Within ωB97M-V//r²SCAN+rVV10, the reaction Co(C5H5)* + H2 → CoH* + CpH on a-HfO₂/O-Co(C₅H₅)* with 6.7 OH nm⁻², formed via O-H* + CoCp2 → O-Co(C₅H₅)* + CpH (1.19 nm² cell) (remark: not checked against measurements; a spin crossing wasn't calculated; its electronic state is in doubt; one patch of a glass that a learned potential made; the precursor's own reaction is doubtful; the reference surface relaxed to a lower form) is found to have a transition-state energy relative to the separated reactants of 1.71 eV. The reaction [C6H6N]* + HfCl4 → Cl* + [C6H6N]HfCl3* at a full inhibitor layer of aniline (bound by aniline → C6H6N* + ½ H2; 3.5 per nm²), less one molecule per cell, on W(110), with half a layer of O in threefold hollows (2×1) (1.70 nm² cell) was studied in rev-vdW-DF2//r²SCAN+rVV10 (remark: not checked against measurements; from a constrained structure, not a true saddle), where its transition-state energy relative to the separated reactants equals -0.31 eV and its ΔE‡ (from the adsorbed state) equals 0.31 eV. The reaction [C8H20NSi]* + Ru(EtCp)2 → EtCp* + [C8H20NSi]Ru(EtCp)* (Ru(EtCp)2 = bis(ethylcyclopentadienyl)ruthenium) at a full inhibitor layer of (tert-butyl)(dimethylamino)dimethylsilane (bound by SiMe2(tBu)(NMe2) → SiC8H20N* + ½ H2; 1.9 per nm²) on clean (0001) facet of Ru (1.57 nm² cell) was studied in r²SCAN+rVV10 (remark: not checked against measurements; from a constrained structure, not a true saddle), where its transition-state energy relative to the separated reactants equals 5.14 eV and its ΔE‡ (from the adsorbed state) equals 6.00 eV. Within ωB97M-V//r²SCAN+rVV10, the reaction O-[C3H9Si]* + InCp → O-In* + [C3H9Si]C5H5 (InCp = (cyclopentadienyl)indium) at a full inhibitor layer of (dimethylamino)trimethylsilane (bound by SiMe3(NMe2) + H* → SiC3H9* + C2H7N; 2.7 per nm²), less one molecule per cell, on non-crystalline Al₂O₃ with 7.2 surface OH groups per square nanometer (1.11 nm² cell) (remark: not checked against measurements; one patch of a glass that a learned potential made; the slab has a lower form) is found to have a transition-state energy relative to the separated reactants of 1.56 eV, a ΔE‡ (from the adsorbed state) of 2.55 eV, a ΔE_rxn (separated reactants → adsorbed products) of 1.03 eV and an E(separated products) − E(separated reactants) of 1.87 eV. The reaction Ru(chd)(CO)3 → Ru(chd)(CO)2* + CO* (Ru(chd)(CO)3 = tricarbonyl(1,3-cyclohexadiene)ruthenium) at a full inhibitor layer of ethanol (bound by EtOH → C2H5O* + ½ H2; 6.7 per nm²), less one molecule per cell, on pristine TiN(100) (1.78 nm² cell) was studied in optB88-vdW//r²SCAN+rVV10 (remark: not checked against measurements; an unconfirmed saddle), where its transition-state energy relative to the separated reactants equals 0.95 eV, its ΔE‡ (from the adsorbed state) equals 1.81 eV and its increase in TS energy caused by the inhibitor, relative to the uninhibited surface, each at its best site equals 1.70 eV. Within r²SCAN+rVV10, the reaction Ru(EtCp)2 → C14H17Ru* + H* (by C-H scission, and then H2O leaves to the gas; Ru(EtCp)2 = bis(ethylcyclopentadienyl)ruthenium) at a full inhibitor layer of butanethiol (bound by BuSH + OH* → C4H9S* + H2O; 4.1 per nm²), less one molecule per cell, on a-MoO₃ with 4.1 OH/nm² (Mo native oxide model) (1.46 nm² cell) (remark: not checked against measurements; one patch of a glass that a learned potential made) is found to have a transition-state energy relative to the separated reactants of 0.95 eV, a ΔE‡ (from the adsorbed state) of 1.95 eV, an increase in TS energy caused by the inhibitor, relative to the uninhibited surface, each at its best site of 0.90 eV, a ΔE_rxn (separated reactants → adsorbed products) of -0.03 eV and an E(separated products) − E(separated reactants) of 1.72 eV. Within ωB97M-V//r²SCAN+rVV10, the reaction [C7H18NO2Si]* + Ru(tmm)(CO)3 → [C7H18NO2Si]Ru(tmm)(CO)2* + CO (Ru(tmm)(CO)3 = tricarbonyl(trimethylenemethane)ruthenium) at a full inhibitor layer of (3-aminopropyl)triethoxysilane (bound by APTES + H* → SiC7H18NO2* + C2H6O; 0.7 per nm²) on methylated amorphous SiO₂ with 2.8 Si-CH₃/nm² and 1.4 OH/nm² (model of SiOCH) (1.45 nm² cell) (remark: not checked against measurements; an unconfirmed saddle; one patch of a glass that a learned potential made; the slab may have a lower form) is found to have a transition-state energy relative to the separated reactants of 1.14 eV and a ΔE‡ (from the adsorbed state) of 1.85 eV. The reaction Ru(tmm)(CO)3 → Ru(tmm)(CO)2* + CO* (Ru(tmm)(CO)3 = tricarbonyl(trimethylenemethane)ruthenium) at a full inhibitor layer of acetic acid (bound by AcOH → C2H3O2* + ½ H2; 7.2 per nm²), less one molecule per cell, on clean (111) facet of Pt (1.67 nm² cell) was studied in r²SCAN+rVV10 (remark: not checked against measurements; a higher saddle may lie on the way; a surface atom is drawn up, over an unknown barrier; from a constrained structure, not a true saddle; includes a rearrangement of the surface; the inhibitors move aside, over an unknown barrier; the top is only an upper limit; the top may be a constrained point on the way into the layer), where its transition-state energy relative to the separated reactants equals 2.25 eV and its increase in TS energy caused by the inhibitor, relative to the uninhibited surface, each at its best site equals 5.95 eV. The reaction Ru(PhEt)(Et-chd) → Ru(PhEt)* + Et-chd* (Ru(PhEt)(Et-chd) = (1-ethyl-1,4-cyclohexadiene)(ethylbenzene)ruthenium) at a full inhibitor layer of aniline (bound by aniline → C6H6N* + ½ H2; 5.4 per nm²), less one molecule per cell, on bare Cu(111) (1.48 nm² cell) was studied in rev-vdW-DF2//r²SCAN+rVV10 (remark: not checked against measurements; a surface atom is drawn up, over an unknown barrier; from a constrained structure, not a true saddle; the inhibitors move aside, over an unknown barrier), where its transition-state energy relative to the separated reactants equals 2.77 eV, its ΔE‡ (from the adsorbed state) equals 3.38 eV and its increase in TS energy caused by the inhibitor, relative to the uninhibited surface, each at its best site equals 2.55 eV. Within rev-vdW-DF2//r²SCAN+rVV10, the reaction Ru(cymene)(chd) → C16H21Ru* + H* (by C-H scission; Ru(cymene)(chd) = (1,3-cyclohexadiene)(p-cymene)ruthenium) on clean (110) facet of Mo (1.12 nm² cell) (remark: r2SCAN+rVV10 missed its lab check on barriers; crowded by its periodic images) is found to have a transition-state energy relative to the separated reactants of -3.16 eV. The reaction C5H7O2* + H2O → Hacac + OH* at a full inhibitor layer of acetylacetone (enol) (bound by Hacac → C5H7O2* + H*; 2.6 per nm²) on clean C54-TiSi₂(001) surface (1.57 nm² cell) was studied in rev-vdW-DF2//r²SCAN+rVV10 (remark: r2SCAN+rVV10 missed its lab check on layers' densities and losses; the slab has a lower form), where its transition-state energy relative to the separated reactants equals 0.10 eV and its E(separated products) − E(separated reactants) equals 1.33 eV. The reaction N-H* + MoO2Cl2 → N-MoOCl2(OH)* on θ-TaN(0001) bearing a full NH overlayer in the N sites of the following layer (0.89 nm² cell) was studied in r²SCAN+rVV10 (remark: this method missed its lab check on barriers), where its transition-state energy relative to the separated reactants equals -0.02 eV. Within rev-vdW-DF2//r²SCAN+rVV10, the reaction O-H* + Hf(NMe2)4 → O-Hf(NMe2)3* + HNMe2 (Hf(NMe2)4 = tetrakis(dimethylamido)hafnium) at a full inhibitor layer of 3-hexyne (bound by hexyne + H* → C6H11*; 2.8 per nm²) on OH-covered wurtzite CoO(0001) (5.7 bridging OH/nm²) as a model for the native oxide on Co (1.40 nm² cell) (remark: not checked against measurements; from a constrained structure, not a true saddle; this method nearly closes the oxide's gap) is found to have a transition-state energy relative to the separated reactants of 3.60 eV and a ΔE‡ (from the adsorbed state) of 4.09 eV. Within rev-vdW-DF2//r²SCAN+rVV10, the reaction [C2H4S2]H* + Hf(NMe2)4 → [C2H4S2]Hf(NMe2)3* + HNMe2 (Hf(NMe2)4 = tetrakis(dimethylamido)hafnium) at a full inhibitor layer of 1,2-ethanedithiol (bound by ethanedithiol + NH2* → C2H5S2* + NH3; 3.4 per nm²), less one molecule per cell, on a-Si₃N₄ with an areal density of 4.3 per nm² for NH₂ and 4.3 per nm² for NH (1.16 nm² cell) (remark: not checked against measurements; its edge-sharing tetrahedra may be unusually reactive; one patch of a glass that a learned potential made; the reference layer relaxed to a lower form; the slab has a lower form) is found to have a transition-state energy relative to the separated reactants of -0.57 eV, a ΔE‡ (from the adsorbed state) of 0.23 eV, a ΔE_rxn (separated reactants → adsorbed products) of -1.41 eV and an E(separated products) − E(separated reactants) of -0.97 eV. Within HSE06-D3(BJ)//r²SCAN+rVV10 with a ωB97M-V cluster correction, the reaction Si-H* + RuCp2 → Si-Ru(C5H5)* + CpH (with further changes of bonds; RuCp2 = bis(cyclopentadienyl)ruthenium) on silicon (100)-(2×1) surface in which every dimer carries one OH group and one hydrogen atom (OH always on the same side of the row) (1.18 nm² cell) (remark: r2SCAN+rVV10 missed its lab check on barriers) is found to have a transition-state energy relative to the separated reactants of 1.99 eV. The reaction MoO2Br2 → MoO2Br* + Br* on disordered RuO2 layer on Ru(0001), with 3.8 OH per nm² (a model of ruthenium's native oxide) (1.57 nm² cell) was studied in optB88-vdW//r²SCAN+rVV10 (remark: r2SCAN+rVV10 missed its lab check on barriers; its electronic state is in doubt; one patch of a glass that a learned potential made; the saddle may be that of another motion), where its transition-state energy relative to the separated reactants equals -0.93 eV.